Computed values

When rubidium disulfide in P-62m is calculated with r2SCAN+rVV10, the rigidity modulus is 8 GPa and the modulus of elasticity is 22 GPa. We ran r2SCAN+rVV10 on Ba3P14 in P2_1/c and found that its rigidity modulus is 15 GPa and its modulus of elasticity is 38 GPa. When the (11-20) face of Mg4NiRh in P6_222 (NM calculation) is calculated with r2SCAN+rVV10, the surface energy γ is 1.4 J/m². When spinel cobalt rhodite is calculated with DFT (r2SCAN), the calculated density is 7.11 g/cc, the energy relative to the most stable decomposition products is 14 meV per atom and the cohesion energy is 4.86 eV atom⁻¹. We ran DFT (r2SCAN) on the (111) surface of ZrZnGa2 in P4/mmm and found that its surface energy γ is 1.3 J/m². When C3Zr4 in C2/m is calculated with DFT (r2SCAN), the rigidity modulus is 128 GPa and the modulus of elasticity is 309 GPa. When the (112) face of Ga5PdY in P4/mmm is calculated with DFT (r2SCAN), the r²SCAN adsorption energy of H is -0.06 eV, the r²SCAN adsorption energy of S is -1.79 eV and the E_ads(H) − E_ads(S) (r2SCAN) is 1.73 eV. When strontium selenogallate in Cccm is calculated with hybrid DFT (HSE06), the computed Eg (direct) is 2.88 eV. When Sb2SnTe4 in R-3m is calculated with r2SCAN+rVV10, the formation energy from the elements is -0.2 eV atom⁻¹. In experiments on it, the formation enthalpy is -140.4 kJ/mol (298 K, EMF). We ran r2SCAN with the RPA's correction on a neutral N vacancy in YHf3N4 in C2/m and found that its RPA-corrected nitrogen vacancy formation energy is 3.71 eV. When the S_i defect in TaW7 in Im-3m is calculated with DFT (r2SCAN), the V(host + one S atom) − V(host) is 20.1 Å3 and the change in total magnetic moment of the cell on adding one S atom is 0.00 μB. When the V_Cu (q = 0) defect in wurtzite-stannite copper cadmium germanium sulfide is calculated with DFT (r2SCAN), the total magnetic moment change ΔM upon vacancy formation is 0.00 μB. When Fe2Na3O6Tl in C2/m is calculated with r2SCAN+U, the bulk modulus K is 112 GPa. When Mg4N4Ti in P-1 is calculated with r2SCAN+rVV10, the bulk modulus K is 134 GPa. We ran DFT-PBEsol on B4Cr3 in Immm and found that its formation energy from the elements is -0.5 eV atom⁻¹. As measured, it has a formation enthalpy of -281.2 kJ/mol (orthorhombic, 298 K). We ran DFT (r2SCAN) on clinohedrite (CaZnSiO4·H2O) and found that its calculated density is 3.35 g/cc, its energy relative to the most stable decomposition products is -11 meV per atom and its cohesion energy is 5.00 eV atom⁻¹. Experiment gives it a density of 3.33 g/cm³ (clinohedrite, measured specific gravity). When C2K2O6Sr in R-3m is calculated with the study of doping limits (r2SCAN+rVV10, against HSE06's band edges), the n-type doping limit below the conduction band minimum is 1.74 eV and the p-type Fermi level limit above Ev is 0.83 eV. When the (001) face of rhodium(III) iodide in C2/m is calculated with r2SCAN+D4, the surface energy γ is 0.1 J/m². We ran DFT (r2SCAN) on the (100) face of rock salt tantalum nitride and found that its electron work function is 2.9 eV. Measurements on TaN (phase not stated) find a work function of 4.3 eV (film, approximate, gate metal). We ran r2SCAN+rVV10 on MgPr2Sb4 in P-4m2 and found that its formation energy from the elements is -0.9 eV atom⁻¹. We ran hybrid DFT (HSE06) on BeTe2Zn in P-4m2 and found that its computed Eg (direct) is 2.79 eV and its computed band gap including spin-orbit coupling is 2.25 eV. We ran DFT (r2SCAN) on AlHfNTi2 in Cmcm and found that its calculated density is 7.10 g/cc, its energy relative to the most stable decomposition products is -1 meV per atom, its cohesion energy is 5.91 eV atom⁻¹ and its density of states at the Fermi energy is 0.45 per eV per atom. When the Bi_S defect in ordered Hg0.2Cd0.8S in R3m is calculated with r2SCAN, against HSE06's band edges, the donor energy level below the bottom of the conduction band is 0.55 eV, the acceptor level above the VBM is 1.08 eV and the ionisation energy of the defect's deepest level with respect to the closer band edge is 0.55 eV. We ran r2SCAN+rVV10 on the (001) face of paracostibite (cobalt antimony sulfide) (NM calculation) and found that its surface energy γ is 1.0 J/m².